DFT results

compound	symmetry	system	theory	remark	result
GeSiO4	Cmmm	at 8 GPa	HSEsol	-	calculated electronic band gap 5.59 eV
TiZr₃Nb₂N₆	P6̄m2, #187	-	PET-MAD-S 1.6 (machine-learned potential)	-	lowest optical phonon frequency at Γ (imaginary shown as negative) 84.88 1/cm
Cs3RbLi2P2	Pm	-	r2SCAN+SOC	doubtful	orientationally averaged effective hole mass (harmonic average) 1.763 m₀
Ba₃ZrTi₂O₉	P3̄m1, #164	-	r2SCAN	-	atomic volume 13.4 Å3/atom
Cd₄MgSTe₄	R3m, #160	-	PET-MAD-S 1.6+D3(BJ) (machine-learned potential)	-	lowest optical phonon frequency at Γ (imaginary shown as negative) 17.97 1/cm
MgSn₂Te₃	P3̄m1, #164	-	TM	-	atomic volume 29.5 Å3/atom
Ca2GaSbO6	C2/m	-	Hartree-Fock+SOC	without LO-TO splitting	top zone-centre optical mode 889 1/cm
Cr₂Fe	P3̄m1, #164	at a pressure of 2.5 GPa	PBEsol	-	density of states N(E) averaged over approximately E_F ± 0.2 eV 1.350 states/eV per atom; degree of spin polarisation around E_F 58.80 %; max. atomic spin moment m_s 1.071 μ_B